Simulation summary

H-terminated Si(111), neutral Te atom on Si's site, cell cross-section 1.15 nm² parallel to the surface
functional: RPBE//r2SCAN+rVV10
remark: r2SCAN+rVV10 missed its lab check; includes a rearrangement of the surface
segregation energy from the eighth atomic layer to the second atomic layer (negative if favourable): -0.62 eV
segregation energy to the third atomic layer, referenced to the eighth layer (negative if favorable): -0.27 eV

H-covered diamond(111), neutral As atom on C's site, 0.88 nm² cell
functional: rev-vdW-DF2//r2SCAN+rVV10
remark: r2SCAN+rVV10 missed its lab check; a carrier lies partly on the slab's underside; its electronic state is in doubt
segregation energy from the eighth atomic layer to the second atomic layer (negative if favourable): -1.67 eV
segregation energy to the third atomic layer, referenced to the eighth layer (negative if favorable): -0.62 eV
layer-8-to-layer-4 segregation energy, negative if favored: -0.18 eV
E_seg(8→1) with the site's H desorbed as ½ H2 (negative = favourable): -5.92 eV